Computed values

Within r²SCAN, tetragonal AlIn3Zr12 (P4/mmm) is found to have a ρλ figure of merit along the worst transport axis of 19.0 ×10⁻¹⁶ Ω m².
Within r²SCAN, orthorhombic CaGe4Pd4Sc2 (Immm) is found to have a ρλ figure of merit along the worst transport axis of 42.0 ×10⁻¹⁶ Ω m².
Within r²SCAN, tetragonal RhTaTiW (P4mm) is found to have a ρλ figure of merit along the worst transport axis of 37.3 ×10⁻¹⁶ Ω m².
Within r²SCAN, orthorhombic B4Ca2Ru5 (Fmmm) is found to have a ρλ figure of merit along the worst transport axis of 42.7 ×10⁻¹⁶ Ω m².
orthorhombic La4RuSn3 (Pmm2) was studied in r²SCAN, where its ρλ figure of merit along the worst transport axis equals 54.9 ×10⁻¹⁶ Ω m² and its degree of spin polarization of the current equals 3 %.
orthorhombic Bi4Sc3Zr (Cmmm) was studied in r²SCAN+rVV10, where its ρλ figure of merit along the worst transport axis equals 25.8 ×10⁻¹⁶ Ω m².
trigonal Co3Fe2Ge (P-3m1) was studied in r²SCAN, where its ρλ figure of merit along the worst transport axis equals 15.7 ×10⁻¹⁶ Ω m² and its degree of spin polarization of the current equals 100 %.
Within r²SCAN, orthorhombic Cu3GaZn2 (Cmmm) is found to have a ρλ figure of merit along the worst transport axis of 10.1 ×10⁻¹⁶ Ω m².
La3Mg3Ir2In (P-62m) was studied in r²SCAN, where its ρλ figure of merit along the worst transport axis equals 35.8 ×10⁻¹⁶ Ω m².
Within r²SCAN, tetragonal Ga2TaV2 (P4/mbm) is found to have a ρλ figure of merit along the worst transport axis of 37.9 ×10⁻¹⁶ Ω m².
Within r²SCAN, monoclinic Cr4GaV (C2/m) is found to have a ρλ figure of merit along the worst transport axis of 54.5 ×10⁻¹⁶ Ω m².
Within r²SCAN, orthorhombic Ca4GaNi3 (Pmm2) is found to have a ρλ figure of merit along the worst transport axis of 89.2 ×10⁻¹⁶ Ω m².
triclinic F5Mn3O (P-1) was studied in r²SCAN+U, where its ρλ figure of merit along the worst transport axis equals 185 ×10⁻¹⁶ Ω m² and its degree of spin polarization of the current equals 100 %.
Within r²SCAN, hexagonal BaPd2Si (P63/mmc) is found to have a ρλ figure of merit along the worst transport axis of 142 ×10⁻¹⁶ Ω m².
MnPt6Zn5 (Cmmm) was studied in r²SCAN, where its ρλ figure of merit along the worst transport axis equals 23.0 ×10⁻¹⁶ Ω m².
hexagonal Ce4OS6 (P63mc) was studied in r²SCAN, where its ρλ figure of merit along the worst transport axis equals 326 ×10⁻¹⁶ Ω m² and its degree of spin polarization of the current equals 100 %.
Within r²SCAN, tetragonal Ba2GaIn4Zn3 (P-4m2) is found to have a ρλ figure of merit along the worst transport axis of 35.9 ×10⁻¹⁶ Ω m².
orthorhombic CFeY (Imma) was studied in r²SCAN, where its ρλ figure of merit along the worst transport axis equals 176 ×10⁻¹⁶ Ω m².
orthorhombic BaCu3Ga2 (Cmcm) was studied in r²SCAN, where its ρλ figure of merit along the worst transport axis equals 25.5 ×10⁻¹⁶ Ω m².
Within r²SCAN, orthorhombic CuLa6Zn5 (Immm) is found to have a ρλ figure of merit along the worst transport axis of 18.9 ×10⁻¹⁶ Ω m².
monoclinic Ca2ScSe4Y (P2/m) was studied in r²SCAN, where its ρλ figure of merit along the worst transport axis equals 28.6 ×10⁻¹⁶ Ω m².
Within r²SCAN, rhombohedral Au2Cu2Hf (R-3m) is found to have a ρλ figure of merit along the worst transport axis of 13.4 ×10⁻¹⁶ Ω m².
tetragonal AgBr4Cl2CuRb2 (I4/mmm) was studied in r²SCAN+U+rVV10, where its ρλ figure of merit along the worst transport axis equals 151 ×10⁻¹⁶ Ω m².
La2Ru12Si7 (P-6) was studied in r²SCAN, where its ρλ figure of merit along the worst transport axis equals 40.8 ×10⁻¹⁶ Ω m².